- C15 CaNi2 (Fd-3m): r2SCAN meta-GGA ΔEf -0.1 eV per atom